Simulation summary

compound; symmetry; functional; theoretical Eg [eV]
rhombohedral CoFe₅(PO₄)₆; R3; HSE06 hybrid DFT; 2.94
monoclinic BaPbTc₂O₈; C2/m; r2SCAN meta-GGA; 0.00
monoclinic Rb₂CeO₃; C2/m; r2SCAN meta-GGA; 2.49
hexagonal CaPd₂B; P6₂22; r2SCAN meta-GGA; 0.00
monoclinic NaLi₂TiF₈; P2/m; HSE06 hybrid DFT; 4.12
monoclinic Na₅Co₃F₁₄; P2₁/c; HSE06 hybrid DFT; 4.04
tetragonal BaGeF₄; P4/nmm; HSE06 hybrid DFT; 5.15
trigonal NaTlHfF₆; P3̄1c; HSE06 hybrid DFT; 6.70